cubic Co (space group Fm-3m, #225), freestanding 1.84 nm thick membrane with (110) surface orientation, made, 15-layer slab at 300 K, current in the [001] direction / GGA-PBEsol (remark: not checked against measurements; a lower magnetic state may have been missed) / ballistic conductance per unit width for a Fermi level shift of -0.2 eV: 30.2 G₀/nm / ballistic conductance per unit width for a Fermi level shift of -0.1 eV: 32.0 G₀/nm / ballistic conductance per unit width for a Fermi level shift of +0.1 eV: 33.2 G₀/nm / ballistic conductance per unit width for a Fermi level shift of +0.2 eV: 33.3 G₀/nm
cubic Al2Au (space group Fm-3m, #225), freestanding 2.97 nm thick membrane with (110) surface orientation, made, 14-layer slab at 300 K, current in the [1-10] direction / PBEsol on rescaled r2SCAN geometries (remark: not checked against measurements) / ballistic conductance per unit width for a Fermi level shift of -0.2 eV: 25.1 G₀/nm / ballistic conductance per unit width for a Fermi level shift of -0.1 eV: 25.3 G₀/nm / ballistic conductance per unit width for a Fermi level shift of +0.1 eV: 24.2 G₀/nm / ballistic conductance per unit width for a Fermi level shift of +0.2 eV: 22.9 G₀/nm
TaSi2 (space group P6222), free-standing 1.31 nm thick (0001) film, 6 atomic layers, 300 K, current along [10-10] / r²SCAN (remark: not checked against measurements) / ballistic conductance per unit width for a Fermi level shift of -0.2 eV: 9.54 G₀/nm / ballistic conductance per unit width for a Fermi level shift of -0.1 eV: 9.07 G₀/nm / ballistic conductance per unit width for a Fermi level shift of +0.1 eV: 9.07 G₀/nm / ballistic conductance per unit width for a Fermi level shift of +0.2 eV: 8.77 G₀/nm
tetragonal Al3Os2 (space group I4/mmm, #139), freestanding 2.12 nm thick membrane with (001) surface orientation, made, 15-atomic-layer slab, both surfaces Al-terminated, unrelaxed spacing of 1.26 Å to the subsurface Os layer, T = 300 K, transport along [110] / r²SCAN (remark: not checked against measurements) / ballistic conductance per unit width for a Fermi level shift of -0.2 eV: 18.7 G₀/nm / ballistic conductance per unit width for a Fermi level shift of -0.1 eV: 16.0 G₀/nm / ballistic conductance per unit width for a Fermi level shift of +0.1 eV: 12.8 G₀/nm / ballistic conductance per unit width for a Fermi level shift of +0.2 eV: 11.6 G₀/nm
tetragonal Pt2Si (space group I4/mmm, #139), freestanding 0.2 nm thick membrane with (112) surface orientation, made, 1 atom thick, at 300 K, current in the [11-1] direction / PBEsol + non-self-consistent spin-orbit coupling on rescaled r2SCAN geometries (remark: not checked against measurements) / ballistic conductance per unit width for a Fermi level shift of -0.2 eV: 2.28 G₀/nm / ballistic conductance per unit width for a Fermi level shift of -0.1 eV: 2.50 G₀/nm / ballistic conductance per unit width for a Fermi level shift of +0.1 eV: 2.86 G₀/nm / ballistic conductance per unit width for a Fermi level shift of +0.2 eV: 3.16 G₀/nm
Cu2Al3 (space group P-3m1), free-standing 0.41 nm thick (11-20) film, 2 atomic layers, 300 K, current along [1-100] / r²SCAN (remark: not checked against measurements) / ballistic conductance divided by width (Gb/W): 3.98 G₀/nm / G_ballistic/A: 0.753 ×10¹⁵ S/m² / bulk-normalized ballistic conductance per area: 1.35 / conductivity ratio σ/σ_bulk assuming equal, constant relaxation times: 1.10
cubic Al (space group Fm-3m, #225), freestanding 0.69 nm thick membrane with (111) surface orientation, made, 3-layer slab at 300 K, current in the [1-21] direction / RPBE on rescaled r2SCAN geometries (remark: not checked against measurements) / ballistic conductance divided by width (Gb/W): 12.0 G₀/nm / G_ballistic/A: 1.32 ×10¹⁵ S/m² / bulk-normalized ballistic conductance per area: 0.889
cubic Au (space group Fm-3m, #225), freestanding 1.19 nm thick membrane with (111) surface orientation, made, slab of 5 atomic layers, ordered H adlayer (6.8 atoms/nm²) on the top surface, 300 K, transport along [1-21] / RPBE on rescaled r2SCAN geometries (remark: not checked against measurements) / ballistic conductance per unit width for a Fermi level shift of -0.2 eV: 10.6 G₀/nm / ballistic conductance per unit width for a Fermi level shift of -0.1 eV: 10.8 G₀/nm / ballistic conductance per unit width for a Fermi level shift of +0.1 eV: 10.1 G₀/nm / ballistic conductance per unit width for a Fermi level shift of +0.2 eV: 10.3 G₀/nm
tetragonal MoSi2 (space group I4/mmm, #139), freestanding 1.19 nm thick membrane with (101) surface orientation, made, 12-atomic-layer slab, both surfaces Si-terminated, unrelaxed spacing of 0.99 Å to the subsurface Mo layer, ordered N adlayer (7.4 atoms/nm²) on the top surface, T = 300 K, transport along [1-1-1] / RPBE on rescaled r2SCAN geometries (remark: not checked against measurements; partly reconstructed from the ideal cut) / ballistic conductance per unit width for a Fermi level shift of -0.2 eV: 5.30 G₀/nm / ballistic conductance per unit width for a Fermi level shift of -0.1 eV: 4.89 G₀/nm / ballistic conductance per unit width for a Fermi level shift of +0.1 eV: 4.24 G₀/nm / ballistic conductance per unit width for a Fermi level shift of +0.2 eV: 3.34 G₀/nm
cubic OsSi (space group Pm-3m, #221), freestanding 2.97 nm thick membrane with (111) surface orientation, made, 35 atomic planes, both outermost planes Si, [1-21] transport at 300 K / RPBE on rescaled r2SCAN geometries (remark: not checked against measurements) / ballistic conductance divided by width (Gb/W): 15.4 G₀/nm / G_ballistic/A: 0.397 ×10¹⁵ S/m² / bulk-normalized ballistic conductance per area: 0.815 / conductivity ratio σ/σ_bulk assuming equal, constant relaxation times: 0.563
orthorhombic AlCu3 (space group Pmmn, #59), freestanding 1.26 nm thick membrane with (100) surface orientation, made, [001] transport at 300 K, 6 atomic layers, axes labelled so that a is shorter than b / r²SCAN (remark: not checked against measurements) / ballistic conductance divided by width (Gb/W): 14.4 G₀/nm / G_ballistic/A: 0.889 ×10¹⁵ S/m² / bulk-normalized ballistic conductance per area: 0.942 / conductivity ratio σ/σ_bulk assuming equal, constant relaxation times: 0.837
cubic Cu (space group Fm-3m, #225), freestanding 1.07 nm thick membrane with (100) surface orientation, made, slab of 6 atomic layers, ordered Cl adlayer (7.8 atoms/nm²) on the top surface, 300 K, transport along [001] / RPBE on rescaled r2SCAN geometries (remark: not checked against measurements) / ballistic conductance divided by width (Gb/W): 9.02 G₀/nm / G_ballistic/A: 0.634 ×10¹⁵ S/m² / bulk-normalized ballistic conductance per area: 0.603 / conductivity ratio σ/σ_bulk assuming equal, constant relaxation times: 0.478 / ballistic conductance relative to the clean film along the same crystal direction: 0.638
tetragonal TaAs (space group I41md, #109), freestanding 0.59 nm thick membrane with (001) surface orientation, made, 4 atomic layers thick, inequivalent surfaces, Ta-terminated top covered by an ordered fluorine overlayer at 8.4 atoms nm⁻², T = 300 K, current ∥ the more conductive in-plane ⟨100⟩ axis / PBEsol + non-self-consistent spin-orbit coupling on rescaled r2SCAN geometries (remark: not checked against measurements) / ballistic conductance divided by width (Gb/W): 4.37 G₀/nm / G_ballistic/A: 0.582 ×10¹⁵ S/m² / bulk-normalized ballistic conductance per area: 17.6 / conductivity ratio σ/σ_bulk assuming equal, constant relaxation times: 17.7
NbAs (space group I41md), free-standing 0.69 nm thick (100) film, 4 atomic layers, with 2.4 F atoms/nm² adsorbed in an ordered layer on the top face, 300 K, current along [010] / r²SCAN (remark: not checked against measurements; a slightly lower magnetic state may exist) / ballistic conductance per unit width for a Fermi level shift of -0.2 eV: 3.68 G₀/nm / ballistic conductance per unit width for a Fermi level shift of -0.1 eV: 2.77 G₀/nm / ballistic conductance per unit width for a Fermi level shift of +0.1 eV: 3.22 G₀/nm / ballistic conductance per unit width for a Fermi level shift of +0.2 eV: 3.17 G₀/nm
orthorhombic TiSi2 (space group Fddd, #70), freestanding 2.98 nm thick membrane with (001) surface orientation, made, short axis a, long axis c, 14 layers of atoms, ordered H adsorption on the top surface only, areal density 5.1 at./nm², temperature 300 K, transport direction [1-10] / RPBE on rescaled r2SCAN geometries (remark: not checked against measurements) / ballistic conductance per unit width for a Fermi level shift of -0.2 eV: 19.7 G₀/nm / ballistic conductance per unit width for a Fermi level shift of -0.1 eV: 18.6 G₀/nm / ballistic conductance per unit width for a Fermi level shift of +0.1 eV: 17.1 G₀/nm / ballistic conductance per unit width for a Fermi level shift of +0.2 eV: 17.6 G₀/nm
trigonal Al3Pd2 (space group P-3m1, #164), freestanding 2.06 nm thick membrane with (0001) surface orientation, made, 20-atomic-layer slab, both surfaces Al-terminated, unrelaxed spacing of 1.02 Å to the subsurface Pd layer, T = 300 K, transport along [1-100] / r²SCAN (remark: not checked against measurements) / ballistic conductance per unit width for a Fermi level shift of -0.2 eV: 14.3 G₀/nm / ballistic conductance per unit width for a Fermi level shift of -0.1 eV: 13.7 G₀/nm / ballistic conductance per unit width for a Fermi level shift of +0.1 eV: 13.5 G₀/nm / ballistic conductance per unit width for a Fermi level shift of +0.2 eV: 13.5 G₀/nm
orthorhombic NiSi (space group Pnma, #62), freestanding 3 nm thick membrane with (010) surface orientation, made, slab of 18 atomic layers, ordered N adlayer (3.5 atoms/nm²) on the top surface, 300 K, transport along [100] / RPBE on rescaled r2SCAN geometries (remark: not checked against measurements) / ballistic conductance divided by width (Gb/W): 19.6 G₀/nm / G_ballistic/A: 0.499 ×10¹⁵ S/m² / bulk-normalized ballistic conductance per area: 0.782 / conductivity ratio σ/σ_bulk assuming equal, constant relaxation times: 0.612 / ballistic conductance relative to the clean film along the same crystal direction: 0.901
Al3Hf (space group I4/mmm), free-standing 3.05 nm thick (112) film, D022 structure, 13 atomic layers, 300 K, current along [11-1] / r²SCAN (remark: not checked against measurements) / ballistic conductance per unit width for a Fermi level shift of -0.2 eV: 15.0 G₀/nm / ballistic conductance per unit width for a Fermi level shift of -0.1 eV: 13.6 G₀/nm / ballistic conductance per unit width for a Fermi level shift of +0.1 eV: 12.9 G₀/nm / ballistic conductance per unit width for a Fermi level shift of +0.2 eV: 11.7 G₀/nm
orthorhombic PdSi (space group Pnma, #62), freestanding 1.12 nm thick membrane with (100) surface orientation, made, 16-atomic-layer slab, both surfaces Si-terminated, unrelaxed spacing of 0.97 Å to the subsurface Pd layer, T = 300 K, transport along [001] / RPBE on rescaled r2SCAN geometries (remark: not checked against measurements) / ballistic conductance divided by width (Gb/W): 5.23 G₀/nm / G_ballistic/A: 0.359 ×10¹⁵ S/m² / bulk-normalized ballistic conductance per area: 0.812 / conductivity ratio σ/σ_bulk assuming equal, constant relaxation times: 0.410
orthorhombic HfSi2 (space group Cmcm, #63), freestanding 1.18 nm thick membrane with (110) surface orientation, made, 20 atomic planes, both surfaces truncated at the Si plane 0.38 Å above the next Si plane, current in the [1-10] direction at 300 K / PBEsol + non-self-consistent spin-orbit coupling on rescaled r2SCAN geometries (remark: not checked against measurements) / ballistic conductance divided by width (Gb/W): 3.06 G₀/nm / G_ballistic/A: 0.202 ×10¹⁵ S/m² / bulk-normalized ballistic conductance per area: 0.797 / conductivity ratio σ/σ_bulk assuming equal, constant relaxation times: 0.484
NbSi2 (space group P6222), free-standing 0.78 nm thick (10-11) film, 20 atomic layers, both faces Si-terminated and cut 0.67 Å above the next Si layer, 300 K, current along [1-210] / PBEsol + non-self-consistent spin-orbit coupling on rescaled r2SCAN geometries (remark: not checked against measurements; partly reconstructed from the ideal cut) / ballistic conductance divided by width (Gb/W): 1.77 G₀/nm / G_ballistic/A: 0.176 ×10¹⁵ S/m² / bulk-normalized ballistic conductance per area: 0.488 / conductivity ratio σ/σ_bulk assuming equal, constant relaxation times: 0.322
tetragonal AlTi (space group P4/mmm, #123), freestanding 2.95 nm thick membrane with (110) surface orientation, made, hkl of the four-atom cell, 21 atomic planes, Al/Al terminations, at 300 K, transport direction [001] / RPBE on rescaled r2SCAN geometries (remark: not checked against measurements; functionals differ widely on its moments) / ballistic conductance divided by width (Gb/W): 24.0 G₀/nm / G_ballistic/A: 0.623 ×10¹⁵ S/m² / bulk-normalized ballistic conductance per area: 0.870 / conductivity ratio σ/σ_bulk assuming equal, constant relaxation times: 0.739
trigonal Al3Pt2 (space group P-3m1, #164), freestanding 1.04 nm thick membrane with (0001) surface orientation, made, 10-atomic-layer slab, both surfaces Al-terminated, unrelaxed spacing of 0.97 Å to the subsurface Pt layer, T = 300 K, transport along [11-20] / PBEsol + non-self-consistent spin-orbit coupling on rescaled r2SCAN geometries (remark: not checked against measurements) / ballistic conductance per unit width for a Fermi level shift of -0.2 eV: 7.17 G₀/nm / ballistic conductance per unit width for a Fermi level shift of -0.1 eV: 6.65 G₀/nm / ballistic conductance per unit width for a Fermi level shift of +0.1 eV: 5.56 G₀/nm / ballistic conductance per unit width for a Fermi level shift of +0.2 eV: 5.31 G₀/nm
tetragonal TaP (space group I41md, #109), freestanding 0.57 nm thick membrane with (001) surface orientation, made, 4 atomic layers thick, inequivalent surfaces, Ta-terminated top covered by an ordered hydrogen overlayer at 9 atoms nm⁻², T = 300 K, current ∥ the more conductive in-plane ⟨100⟩ axis / r²SCAN (remark: not checked against measurements; the relaxation wasn't fully converged; magnetic here, unlike the bulk, perhaps spuriously; functionals differ widely on its moments) / ballistic conductance per unit width for a Fermi level shift of -0.2 eV: 4.03 G₀/nm / ballistic conductance per unit width for a Fermi level shift of -0.1 eV: 3.57 G₀/nm / ballistic conductance per unit width for a Fermi level shift of +0.1 eV: 3.44 G₀/nm / ballistic conductance per unit width for a Fermi level shift of +0.2 eV: 3.72 G₀/nm